Calculated properties

elemental silicon (space group Ia3̄); GFN1-xTB (tight binding); bulk modulus 71 GPa [lab value: bulk modulus 117 GPa (Si-III (bc8), pressure derivative fixed at 5, compression)]
CsNa₂NiF₅ (cesium sodium nickel fluoride) (space group P4/mbm); PBE+U; largest single-site spin moment (m_max) 1.780 μB
AgLi3Se2 (space group R-3m); DFT (PBE); formation energy -0.74 eV per atom
K₄SnS₄ (potassium tin sulfide) (space group P4̄3m); DFT (PBE); formation energy -0.95 eV per atom
SnSi2CGe2 (space group Imm2), +2.4% uniaxial strain along [010]; DFT (PBE); average DOS within approximately ±0.2 eV of the Fermi level 0.017 states/eV per atom; strain energy per atom 5.535 meV per atom; longitudinal stress in uniaxial tension (+) or compression (−) 3.689 GPa
Cu₃ZnSSe₃ (space group Pm); PET-OMat-S (machine-learned potential) (remark: without LO-TO splitting); highest Γ-point phonon frequency 294 1/cm
tungsten sulfide selenide (space group P6̄m2); DFT (PBE); orientationally averaged effective hole mass (harmonic average) 0.778 m₀
Sc₅In₂GaN₈ (scandium indium gallium nitride) (space group Cm), -0.75% uniaxial strain along [100]; PET-OMAD-S+D3(BJ) (machine-learned potential); V/N 11.0 A^3/atom
Mn-Co-Pt-Pd compound MnCoPt₃Pd₃ (space group P4̄m2), -3.6% uniaxial strain along [001]; DFT (PBE); net magnetization 0.96 μ_B/atom
hcp scandium, at 4.5 GPa; revPBE; average DOS within approximately ±0.2 eV of the Fermi level 1.912 states/eV per atom; ⟨vF⟩ 2.429 10⁵ m/s
ReNiAs (rhenium nickel arsenide) (space group F4̄3m); DFT (PBEsol); formation energy 0.67 eV per atom
SiGe (space group P63/mmc); r2SCAN meta-GGA; average DOS within approximately ±0.2 eV of the Fermi level 0.342 states/eV per atom; ⟨vF⟩ 11.62 10⁵ m/s; polycrystalline shear modulus in the Voigt-Reuss-Hill approximation 33.31 GPa; E_VRH 87.85 GPa; energy difference ΔE with respect to the P3m1 phase 438.6 meV per atom; Poisson's ratio (Hill) 0.319
Au₈S (gold sulfide) (space group F4̄3m); PET-OMAD-S (machine-learned potential); energy difference ΔE with respect to the Immm phase 64.48 meV per atom
Mg₂GeHfO₆ (space group Cc); MS2 (remark: doubtful); orientationally averaged effective hole mass (harmonic average) 6.410 m₀
ordered AlSe₀.₅S₀.₅, free-standing 2D crystal; DFT (PBEsol); mean NN distance 2.383 Å; height difference Δz between the highest and lowest atoms 4.842 Å; a-axis length 3.632 Å; ⟨dNN⟩ (Al site, 4-fold coordination) 2.433 Å
YLuTa₂O₈ (yttrium lutetium tantalum oxide) (space group P2), +3% uniaxial strain along [100], other dimensions held; DFT (PBE); mean NN distance 1.999 Å; shortest O–neighbor distance in the first coordination shell 1.900 Å; longest center-to-vertex distance in the O coordination polyhedron 2.281 Å